First-principles data

GaAlP₂ (No. 156), biaxially strained by -2% in the (0001) plane
functional: DFT (PBEsol)
conduction-band effective mass: 0.27 m_0

La₃Ag₃Sb₄ (No. 220), in the unit cell of La₃Au₃Sb₄
functional: DFT (PBEsol)
conduction-band effective mass: 0.28 m_0

CdGeCl₆ (No. 148)
functional: mBEEF
conduction-band effective mass: 0.59 m_0

TeAsBr (No. 156), in the unit cell of TeAsI
functional: HSE06+D3
remark: doubtful: two programs disagree under rev-vdW-DF2
conduction-band effective mass: 0.22 m_0

CHP₅O₃ (No. 9)
functional: r²SCAN+D3(BJ)
conduction-band effective mass: 0.94 m_0

BePb₃S₄ (No. 121)
functional: HSE06 hybrid DFT
conduction-band effective mass: 0.82 m_0

Al₄SnSiSe₂ (No. 82)
functional: r2SCAN meta-GGA
conduction-band effective mass: 0.36 m_0

H₆SeSBr₂ (No. 160), biaxially strained by -1% in the (0001) plane
functional: DFT-LDA
conduction-band effective mass: 0.33 m_0